DFT results

amorphous InGaZnO4 of low density (5.53 g/cm³), Zn atom (bonded to 5 O at 1.91 to 2.41 Å), defect-free, quenched sample 1
functional: LAK on r2SCAN geometries
remark: such values missed their lab check; a learned potential made the glass
quadrupole coupling C_Q of ⁶⁷Zn: -19.2 MHz